Computed values

- cubic Al₃GaP₄ (#215), Pd_Ga, alloy with an ordered atomic arrangement: HSE06 nearest-neighbour distance d_NN of Pd (neighbour: P), charge +1 2.33 Å, Δr(Pd) from the lattice site, q = +1 0.20 Å, nearest-neighbour distance d_NN of Pd (neighbour: P), charge -1 2.37 Å, Δr(Pd) from the lattice site, q = -1 0.14 Å